DFT results

HSE06 (relaxed in HSE06) run on V_O in a-Ga-Sn-Zn-O (Ga:Sn:Zn = 1:2:4) (remark: a learned potential made the glass; not checked against measurements) finished: standard deviation over sites of the lowest single-hop vacancy migration barrier, charge +2 = 0.36 eV